First-principles data

Nb4CrN5 (001) [#87], 4.3 Å film; DFT-PBEsol; net magnetic moment μ 0.30 μ_B/atom
Mg2VI6 [#12]; r2SCAN+SOC; net magnetic moment μ 0.33 μ_B/atom